crystal & system & method & remark & result \\
\hline
a-InGaZnO$_4$ at a low density of 5.24 g/cm³ & O atom (bonded to 2 Ga and 1 Zn; 3.40 Å from the defect) at interstitial H (charge -1; as a hydroxyl; nearest metals Ga at 2.4 Å, Zn at 2.5 Å, Ga at 3.1 Å, Ga at 3.6 Å and Zn at 3.6 Å) & LAK on r2SCAN geometries & such values missed their lab check; a learned potential made the glass; it may ionize in a larger cell; metals trap two of the electrons, and in HSE06 such forms are almost never as stable as charge +1; includes a lasting rearrangement of the glass & ¹⁷O C_Q 4.82 MHz \\
amorphous InGaO_x (In/Ga = 3/1) & O atom (bonded to 4 In; to 3 In without the defect; 2.98 Å from the defect) at interstitial H (charge -1; as H on metal; nearest metals In at 1.8 Å, In at 1.9 Å, Ga at 3.1 Å, In at 3.2 Å and In at 3.4 Å) & DFT (r2SCAN) & such values missed their lab check; a learned potential made the glass; usually not the lowest form at this charge; includes a lasting rearrangement of the glass & ¹⁷O C_Q 4.04 MHz; quadrupolar asymmetry parameter η$_Q$ 0.58 \\